{"formula": "TiNbSn2As2", "sg": "P4mm", "xc": "TM", "remark": "doubtful: the cell isn't fully relaxed", "density of states within about 0.2 eV of the Fermi energy [states/eV per atom]": 0.330}
{"formula": "YPt2Ge2", "sg": "P4/nmm", "xc": "SOGGA11", "mean atomic volume [A^3/atom]": 18.8}
{"formula": "ZrNbSe2Te2", "sg": "P3m1", "xc": "rev-vdW-DF2", "remark": "doubtful: it includes the strain energy of another functional's geometry", "formation energy [eV per atom]": -0.84}
{"formula": "VMnAl2", "sg": "P4/mmm", "xc": "PBEsol+DMFT", "largest long-lived d-shell local moment in the paramagnetic state [μB]": 2.314, "max. d-shell μ_inst [μB]": 2.783}
{"formula": "Mg3Sn3Se2Te4", "sg": "C2/m", "case": "[001] axis strained uniaxially by +1%", "xc": "SOGGA11", "calculated electronic band gap [eV]": 0.00}
{"formula": "ordered Mg0.5Zn0.5O", "sg": "P3m1", "case": "uniaxial [11-20] strain of +3%, laterally clamped", "xc": "DFT (PBEsol)", "strain energy [meV atom⁻¹]": 6.088, "uniaxial tensile stress (negative in compression) [GPa]": 5.663}
{"formula": "cesium bromide (CsBr)", "sg": "Pm-3m", "case": "in the TlBr lattice", "xc": "G0W0+BSE", "binding energy of the lowest Q = 0 exciton [eV]": 0.583, "lowest bright exciton energy [eV]": 6.617, "n at 589 nm including e–h interaction": 1.863, "expt.": "unstrained CsBr (phase not stated): refractive index = 1.698 (at 589 nm, 8-coordinate polymorph)"}
{"formula": "Li8SnGeO8", "sg": "Amm2", "xc": "DD-RSH-CAM", "calculated electronic band gap [eV]": 7.13}
{"formula": "UFeAl", "sg": "P-62m", "xc": "DFT (r2SCAN)", "remark": "doubtful", "mean atomic volume [A^3/atom]": 17.1}
{"formula": "ordered Mg0.25Hg0.75Se", "sg": "C2/m", "xc": "hybrid DFT (HSE06)", "calculated electronic band gap [eV]": 0.77}
{"formula": "MgVO3", "sg": "Cmcm", "xc": "MACE-MPA-0 (machine-learned potential)", "remark": "without LO-TO splitting", "highest Γ-point phonon frequency [cm-1]": 939}
{"formula": "Sr2Ni2SnSi3", "sg": "Cm", "case": "[100] axis strained uniaxially by +1.5%", "xc": "DFT (PBEsol)", "mean atomic volume [A^3/atom]": 19.4}